Computed values

clean anatase-TiO2(101) slab, surface Ti atom (bonded to 5 O, and to Cl of the adsorbate; 0.7 Å below the adsorbate-free surface's top heavy atom; one of 2 alike) beside intact adsorbed AlCl3, θ = 0.86 nm⁻² by r2SCAN ΔSCF on r2SCAN+rVV10 geometries (remark: its lab check passed, but had no case like this; less sure for a transition metal in a compound) → Ti 2p3/2 relative binding energy (substrate line set to zero) -0.05 eV, Ti 2p3/2 initial-state shift vs. the substrate line -0.20 eV, final-state contribution to the Ti 2p3/2 core-level shift relative to the substrate peak 0.15 eV
bare TiN(100), surface Ti atom (bonded to 5 N, and to F of the adsorbate; 0.1 Å above the adsorbate-free surface's top heavy atom) beside reacted CF (split into C (on N and Ti) and F (on Ti)), coverage 0.86 per nm² by PBEsol ΔSCF on r2SCAN+rVV10 geometries (remark: its lab check passed, but had no case like this; other products may be lower) → Ti 2p3/2 relative binding energy (substrate line set to zero) 0.77 eV